[r2SCAN+SOC] MgZnSe2 (I-42d), electrons: thermopower at 600 K for a doping level of 1e+18 cm⁻³ = -365 uV/K, thermopower at 600 K for a doping level of 1e+19 cm⁻³ = -180 uV/K, thermopower at 600 K for a doping level of 1e+20 cm⁻³ = -56 uV/K